We ran r2SCAN+rVV10//rev-vdW-DF2 on the surface reaction CHCHCHCHCHCH(ads) + O(ads) → CHCHCHCHCHC(ads) + OH(ads) on Rh(111) (remark: the same calculation in rev-vdW-DF2 missed its lab check; the slab's lower magnetic state isn't used) and found that its energy barrier measured from the isolated adsorbed reactants is 1.45 eV.
We ran rev-vdW-DF2 on the conversion of AlCl* + H* to Al* + HCl* over Al3Ta(110) with Al termination (remark: this method missed its lab check; probably too high; only an estimate, as no saddle converged) and found that its energy barrier measured from the isolated adsorbed reactants is 1.10 eV.
When the reaction RuCp2* + O* → Ru(Cp)* + cyclo[CH(O)CHCHCHCH]* on Ru(10-15) is calculated with optB88-vdW//rev-vdW-DF2 (remark: the same calculation in rev-vdW-DF2 missed its lab check; only an estimate, as no saddle converged), the energy barrier measured from the isolated adsorbed reactants is 2.08 eV.
We ran RPBE//rev-vdW-DF2 on the reaction H2* + F* → HF* + H* on Si-terminated Mo3Si(110) and found that its energy barrier measured from the isolated adsorbed reactants is 1.28 eV.
We ran RPBE//rev-vdW-DF2 on the surface reaction MoO2(CH3)Br(ads) + H(ads) → MoO2Br(ads) + CH4(ads) on Mo(321) (remark: only an estimate, as no saddle converged) and found that its energy barrier measured from the isolated adsorbed reactants is 1.44 eV.
When the reaction SiH4* + Cl* → SiH3* + HCl* on Si-terminated ZrSi2(021) (axes c < a < b) is calculated with rev-vdW-DF2 (remark: this method missed its lab check; probably too high; only an estimate, as no saddle converged), the energy barrier measured from the isolated adsorbed reactants is 1.43 eV.
When the surface reaction CH2CCHCH(ads) + O(ads) → CH2CCHC(ads) + OH(ads) on Ir(111) is calculated with rev-vdW-DF2 (remark: this method missed its lab check), the energy barrier measured from the isolated adsorbed reactants is 1.35 eV.
We ran optB88-vdW//rev-vdW-DF2 on the reaction ScCp2* + H* → Sc(Cp)* + CpH* on Al/Sc-terminated Al3Sc(111) (remark: the same calculation in rev-vdW-DF2 missed its lab check; only an estimate, as no saddle converged) and found that its energy barrier measured from the isolated adsorbed reactants is 1.35 eV.
We ran optB88-vdW//rev-vdW-DF2 on the reaction Nb(N(CH3)2)2* + H* → Nb(N(CH3)2)* + HN(CH3)2* on Si-terminated NbSi2(10-12) (remark: the same calculation in rev-vdW-DF2 missed its lab check) and found that its energy barrier measured from the isolated adsorbed reactants is 1.34 eV.
When Co(tmeda)Cl2 + Al(CH3)3 → Co(tmeda)Cl + Al(CH3)3Cl with each species adsorbed on Al/Co-terminated CoAl(110) (tmeda: tetramethylethylenediamine) is calculated with RPBE//rev-vdW-DF2 (remark: may include the slab's own magnetism; the program warned about an electronic state; only an estimate, as no saddle converged; further bonds break past the saddle), the energy barrier measured from the isolated adsorbed reactants is 2.38 eV.
When the reaction Hf(Cp)* + H* → Hf* + CpH* on Si-terminated HfSi(210) (axes b < c < a) is calculated with rev-vdW-DF2 (remark: this method missed its lab check; only an estimate, as no saddle converged), the energy barrier measured from the isolated adsorbed reactants is 2.84 eV.
When the reaction IrF6* + SiI3* → IrF5* + SiFI3* on Si-terminated IrSi(011) (axes b < a < c) is calculated with RPBE//rev-vdW-DF2 (remark: only an estimate, as no saddle converged), the energy barrier measured from the isolated adsorbed reactants is 3.15 eV.
When AlI3* + RhCl3* -> AlClI3* + RhCl2* on Al/Rh-terminated RhAl (110) is calculated with optB88-vdW//rev-vdW-DF2 (remark: the same calculation in rev-vdW-DF2 missed its lab check; close to its periodic image, so may depend on the cell's size; further bonds break past the saddle), the energy barrier measured from the isolated adsorbed reactants is 0.12 eV.
We ran r2SCAN+rVV10//rev-vdW-DF2 on the surface reaction CH2CHCH2(ads) + O(ads) → CH2CCH2(ads) + OH(ads) on Cu(111) (remark: the same calculation in rev-vdW-DF2 missed its lab check) and found that its energy barrier measured from the isolated adsorbed reactants is 1.21 eV.
When the reaction of adsorbed SiBr with adsorbed H to give adsorbed HBr and adsorbed Si on the Si-terminated (112) surface of tetragonal MoSi2 is calculated with r2SCAN+rVV10//rev-vdW-DF2 (remark: the same calculation in rev-vdW-DF2 missed its lab check; the surface itself rearranges), the energy barrier measured from the isolated adsorbed reactants is 1.59 eV.
When the reaction TiH(N(CH3)2)2Cl* + H* → Ti(N(CH3)2)2Cl* + H2* on Al-terminated γ-TiAl(110) is calculated with r2SCAN+rVV10//rev-vdW-DF2 (remark: the same calculation in rev-vdW-DF2 missed its lab check; the saddle is only one stage's, and another may be higher; DFT didn't follow the whole path; the slab's lower magnetic state isn't used), the energy barrier measured from the isolated adsorbed reactants is 1.43 eV.
When the reaction Al(CH3)2Cl2* + Ti(CH3)Cl2* → Ti(CH3)2Cl2* + Al(CH3)Cl2* on Al-terminated Al3Ti(110) is calculated with rev-vdW-DF2 (remark: this method missed its lab check; close to its periodic image, so may depend on the cell's size; only an estimate, as no saddle converged), the energy barrier measured from the isolated adsorbed reactants is 0.73 eV.
When Al(CH3)2Cl* + IrF6* -> Al(CH3)2ClF* + IrF5* on Al/Ir-terminated IrAl (110) is calculated with optB88-vdW//rev-vdW-DF2 (remark: the same calculation in rev-vdW-DF2 missed its lab check; the surface itself rearranges; further bonds break past the saddle), the energy barrier measured from the isolated adsorbed reactants is 0.45 eV.
We ran r2SCAN+rVV10//rev-vdW-DF2 on the reaction Co(Cp)* + O* → Co(cyclo[CCHCHCHCH])* + OH* on Co(0001) (remark: the same calculation in rev-vdW-DF2 missed its lab check) and found that its energy barrier measured from the isolated adsorbed reactants is 1.01 eV.
When the reaction WOCl4* + AlH2* → WOCl3* + AlH2Cl* on W(110) is calculated with r2SCAN+rVV10//rev-vdW-DF2 (remark: the same calculation in rev-vdW-DF2 missed its lab check; close to its periodic image, so may depend on the cell's size; the barrier may be far too high, as the path may not begin at the reactant's lowest pose; only an estimate, as no saddle converged), the energy barrier measured from the isolated adsorbed reactants is 0.76 eV.
We ran RPBE//rev-vdW-DF2 on SiF* + H* → HF* + Si* on the silicon-terminated (111) surface of NiSi2 and found that its energy barrier measured from the isolated adsorbed reactants is 1.83 eV.
When the reaction TiBr4* + H* → TiBr3* + HBr* on Si-terminated C54-TiSi2(111) is calculated with optB88-vdW//rev-vdW-DF2 (remark: the same calculation in rev-vdW-DF2 missed its lab check), the energy barrier measured from the isolated adsorbed reactants is 1.23 eV.